| formula | space group | case | method | remark | result |
|---|---|---|---|---|---|
| BaSrCd4O6 | C2/m, #12 | in the BaSrCa4O6 lattice | evGW0@PBEsol | - | computed smallest valence-to-conduction band gap at the same k-point 1.703 eV |
| C5N4 | R3c | at 2 GPa | r2SCAN+D3(BJ) | doubtful | direction-averaged hole mass mh (harmonic mean) 2.457 m0 |
| Mn2Zr2CSi2 | I4/mmm | - | PET-OMat-S (machine-learned potential) | - | cell volume per atom 14.0 A^3/atom |
| Cr3Mn4 | I4/mmm | - | optPBE-vdW | doubtful: it includes the strain energy of another functional's geometry | ΔHf 0.05 eV atom⁻¹ |
| Y2MnS4 | Fd-3m, #227 | under uniaxial strain of +2% in the [001] direction | DFT-HSE06 | - | maximum spin magnetic moment on a single atom 4.306 μB |
| Ir3Ni2GeSi4 | Amm2 | - | DFT-r2SCAN | - | cell volume per atom 14.1 A^3/atom |
| SrEuHg4Sn4 | P4mm | - | DFT-PBEsol | - | spin polarization near the Fermi level 27.70 %; maximum spin magnetic moment on a single atom 6.652 μB |
| SrCo3 | R-3m, #166 | - | PBEsol+SOC | - | magnetic moment per atom 1.01 μ_B/atom |